## W-doped InGaZnO4 (R3m, 25% of In sites substituted, 3.1×10²¹ cm⁻³), Ga and Zn on separate crystal planes, periodically arranged neutral dopants, cell fixed to the undoped r2SCAN one, spin-orbit interaction omitted
r2SCAN meta-GGA results
remark: not checked against measurements; dopant states pin the Fermi level, so the carrier count is an estimate
mean energy of the minority-spin W d level in the conduction band (above the valence band edge): 5.11 eV
bottom of the minority-spin W d level in the conduction band (above the valence band edge): 4.42 eV
top of the minority-spin W d level in the conduction band (above the valence band edge): 5.72 eV
filling of the minority-spin W d level in the conduction band: 0.0 %
share on W of the minority-spin W d level in the conduction band: 56 %

## β-Ga2O3 (C2/m) with W on 8.33% of the Ga sites (3.2×10²¹ cm⁻³), periodic array of neutral dopants, site beside 6 O, at the undoped r2SCAN lattice, site symmetry m, no spin-orbit coupling
r2SCAN meta-GGA results
remark: not checked against measurements; dopant states pin the Fermi level, so the carrier count is an estimate
mean energy of the minority-spin W d level in the conduction band (above the valence band edge): 6.02 eV
bottom of the minority-spin W d level in the conduction band (above the valence band edge): 5.57 eV
top of the minority-spin W d level in the conduction band (above the valence band edge): 6.51 eV
filling of the minority-spin W d level in the conduction band: 0.0 %
share on W of the minority-spin W d level in the conduction band: 65 %

## InGaZnO4 (R3m) with W on 25% of the Ga sites (3.1×10²¹ cm⁻³), crystal with Ga and Zn in separate layers, periodic array of neutral dopants, at the undoped r2SCAN lattice, site symmetry m, no spin-orbit coupling
LAK on r2SCAN geometries results
remark: not checked against measurements; another form is close in energy, and other methods may prefer it; its carriers are neither clearly free nor bound
mean energy of the minority-spin W d level in the conduction band (above the valence band edge): 5.37 eV
bottom of the minority-spin W d level in the conduction band (above the valence band edge): 4.49 eV
top of the minority-spin W d level in the conduction band (above the valence band edge): 6.21 eV
filling of the minority-spin W d level in the conduction band: 0.0 %
share on W of the minority-spin W d level in the conduction band: 58 %

## tetragonal SnO2 (P42/mnm) doped with 8.6×10²⁰ cm⁻³ W (3.12% of the Sn sites), periodic neutral impurities, r2SCAN lattice of the undoped host, spin-orbit coupling neglected
TASK on r2SCAN geometries results
remark: not checked against measurements; dopant states pin the Fermi level, so the carrier count is an estimate
mean energy of the minority-spin W d level in the conduction band (above the valence band edge): 4.64 eV
bottom of the minority-spin W d level in the conduction band (above the valence band edge): 4.30 eV
top of the minority-spin W d level in the conduction band (above the valence band edge): 4.93 eV
filling of the minority-spin W d level in the conduction band: 0.0 %
share on W of the minority-spin W d level in the conduction band: 67 %

## W-doped InGaZnO4 (R3m, 11.1% of Ga sites substituted, 1.4×10²¹ cm⁻³), host crystal with unmixed Ga and Zn layers at its undoped r2SCAN lattice constants, regularly spaced neutral dopants on sites with mirror symmetry only, without spin-orbit effects
HSE06 on r2SCAN geometries results
remark: not checked against measurements; another form is close in energy, and other methods may prefer it
mean energy of the minority-spin W d level in the conduction band (above the valence band edge): 5.85 eV
bottom of the minority-spin W d level in the conduction band (above the valence band edge): 5.59 eV
top of the minority-spin W d level in the conduction band (above the valence band edge): 6.24 eV
filling of the minority-spin W d level in the conduction band: 0.0 %
share on W of the minority-spin W d level in the conduction band: 56 %

## InGaZnO4 (R3m) with W on 25% of the Zn sites (3.1×10²¹ cm⁻³), crystal with Ga and Zn in separate layers, periodic array of neutral dopants, at the undoped r2SCAN lattice, site symmetry m, no spin-orbit coupling
r2SCAN meta-GGA results
remark: not checked against measurements; another form is close in energy, and other methods may prefer it; its carriers are neither clearly free nor bound; the valence band edge is ill-defined
mean energy of the minority-spin W d level in the conduction band (above the valence band edge): 4.97 eV
bottom of the minority-spin W d level in the conduction band (above the valence band edge): 4.22 eV
top of the minority-spin W d level in the conduction band (above the valence band edge): 5.59 eV
filling of the minority-spin W d level in the conduction band: 0.0 %
share on W of the minority-spin W d level in the conduction band: 56 %

## beta-Ga2O3 (C2/m) containing 1.6×10²¹ tungsten atoms per cubic centimeter in place of 4.17% of its gallium atoms, neutral impurity under periodic boundary conditions, site surrounded by 6 O, site-symmetry group m (C_s), cell held at the undoped r2SCAN lattice, without spin-orbit coupling
HSE06 on r2SCAN geometries results
remark: not checked against measurements
mean energy of the minority-spin W d level in the conduction band (above the valence band edge): 7.55 eV
bottom of the minority-spin W d level in the conduction band (above the valence band edge): 7.09 eV
top of the minority-spin W d level in the conduction band (above the valence band edge): 8.01 eV
filling of the minority-spin W d level in the conduction band: 0.0 %
share on W of the minority-spin W d level in the conduction band: 56 %